Calculations on H substituting for one Si atom in the outermost layer of the Si/Ti-terminated C54-TiSi$_2$(131) surface (axes a < b < c, H sits at the side of the vacancy, whose formation is included) with r2SCAN+rVV10 on rescaled rev-vdW-DF2 geometries (remark: the same calculation in rev-vdW-DF2 missed its lab check on pure metals) yield a substitution energy of H for Si, H from gaseous ½ H$_2$, Si returned to solid Si of 0.27 eV and an energy change on moving the impurity to this site from an equivalent site 4.6 Å below the surface of -1.91 eV. With DFT-r2SCAN, we obtain for vacancy-mediated migration of cadmium in Hf1 N1 (space group Fm-3m) (substitutional on the Hf site, paired with V_Hf) (remark: this method missed its lab check) a Q at fixed vacancy concentration of 4.32 eV. With HSE06 on r2SCAN geometries, we obtain for an O atom (bonded to 1 Ga and 3 Zn at 1.86 to 2.04 Å) in amorphous In-Ga-Zn-O (In:Ga:Zn = 1:3:6) (undefected host, quenched structure no. 5) (remark: such values missed their lab check; a learned potential made the glass) a ¹⁷O quadrupole coupling constant (C_Q) of -1.27 MHz. With PBE0-D3(BJ)//ωB97X-D3(BJ), we obtain for e⁻ + SiCl$_3$(hmds) → SiCl$_3$ + hmds⁻ (gas-phase DEA) (hmds: bis(trimethylsilyl)amido) (remark: not checked against measurements) a thermochemical threshold at 0 K of 2.20 eV. Calculations on an O atom (bonded to 1 H at 0.97 Å and 3 Ga at 2.04 to 2.17 Å; bonded to the added H; 0.7 Å into the β-Ga2O3 from the interface) at interstitial H (charge +1; 0.1 Å into the amorphous Al2O3 from the interface) in a stack of a-Al$_2$O$_3$/(-201) β-Ga$_2$O$_3$ heterostructure with PBEsol ΔSCF on HSE06 geometries (remark: atoms' shifts narrowly missed their lab check; one small model of the interface; the glass has partly ordered) yield a ΔE$_B$(O 1s) relative to the same atom in the defect-free system of 2.40 eV, an initial-state contribution to the O 1s core-level shift relative to the same atom without the defect of 2.00 eV and a final-state contribution to the O 1s core-level shift relative to the same atom without the defect of 0.40 eV. With r2SCAN+rVV10, we obtain for a free-standing (111) slab of monoclinic (P21/c) HfO$_2$ with 6 cation layers (clean surfaces, 2 La substituting for Hf and 1 O vacancy per 49 Å² cell, dopants in the surface cation layer) (remark: not checked against measurements) a dopant-induced mean bond-vector change of cation layer 1 (layers counted from the face near the dopants) of 0.54 Å, a dopant-induced mean bond-vector change of cation layer 2 (layers counted from the face near the dopants) of 0.23 Å, a dopant-induced mean bond-vector change of cation layer 3 (layers counted from the face near the dopants) of 0.05 Å, a dopant-induced mean bond-vector change of cation layer 4 (layers counted from the face near the dopants) of 0.02 Å, a dopant-induced mean bond-vector change of cation layer 5 (layers counted from the face near the dopants) of 0.01 Å and a dopant-induced mean bond-vector change of cation layer 6 (layers counted from the face near the dopants) of 0.01 Å. With rev-vdW-DF2, we obtain for the band of the bend of OH bonded to Si (the highest in wavenumber of 3 such; one mode per cell) at the reacting site after the step O-H* + RuCpEt(CO)2 → O-Ru(C5H5)(CO)2* + C2H6 on low-cristobalite SiO$_2$(101) (single-silanol coverage: 4.9 nm⁻²) (A$_{cell}$ = 1.6 nm²) (remark: not checked against measurements; the product may have lower forms) a per-cell infrared absorption intensity for light polarized normal to the surface of 47 km/mol. Calculations on an isolated 1.17 nm thick (001) slab of As1 Ta1 (space group I4$_1$md) (asymmetric slab of 8 atomic layers, Ta-terminated top surface with an ordered F adlayer at 8.4 atoms/nm², T = 300 K, transport along the lower-conductance in-plane <100> direction, projected onto atomic spheres) with DFT-r2SCAN yield a G$_{ads}$/G$_{total}$ (ballistic, adsorbed F) of 2.1 %, a fraction of the ballistic conductance carried by layer 1 from the top (Ta) of 25.6 %, a fraction of the ballistic conductance carried by layer 2 from the top (As) of 2.5 %, a fraction of the ballistic conductance carried by layer 3 from the top (Ta) of 20.5 %, a fraction of the ballistic conductance carried by layer 4 from the top (As) of 2.1 % and a fraction of the ballistic conductance carried by layer 5 from the top (Ta) of 11.7 %. Calculations on polar orthorhombic (Pca21) HfO$_2$ with Y on 6.25% of the cation sites and compensating vacancies on 1.56% of the O sites (film orientation (111), biaxial strain +2%, one Hf$_{30}$Y$_2$O$_{63}$ SQS, switching path: uniform, via tetragonal) with HSE06 on r2SCAN+rVV10 geometries (remark: the tetragonal structure is distorted) yield a calculated band gap (at the transition state) of 5.37 eV. With B3LYP-D4/C-PCM, we obtain for the first transition state in the aqueous cleavage of the Si-Ge bond of SiH2-Ge on an edge of a ten-atom cage cut from silicon and capped with H, as on a (100) face, with Si elsewhere (a cluster model of SiGe) by HF (3 further explicit waters, etchant at 1 mol/L, associative path; at this point: Si-F forms and H transfer) a Si–Ge distance to the leaving group of 2.677 Å, an imaginary frequency (absolute value) of 44 1/cm, an interatomic distance r(Si-F) for the developing bond of 1.742 Å and a ∠(incoming group···central atom–leaving group) of 174 °. Calculations on a fluorine–aluminum defect pair (F$_{\mathrm{O}}$–Al$_{\mathrm{Ti}}$) in rutile TiO$_2$ (space group P4$_2$/mnm) (charge -1, spin 1/2, about C1 symmetry, nucleus: O with 3 Ti at 1.88 to 2.04 Å, 2.04 Å from the atom with the most spin, mean of 2 alike) with DFT-HSE06 yield a spin-up minus spin-down p occupation in the atom's PAW sphere of -0.006 electrons. With HSE06//r2SCAN+rVV10, we obtain for I-exchanged Si(110):H (one H per top Si atom) with 2.4 H per nm² converted to I (A = 1.25 nm² per surface cell) (remark: r2SCAN+rVV10 missed its lab check on level shifts) a change in vacuum level on surface modification, aligned to the potential in the slab interior of 0.43 eV.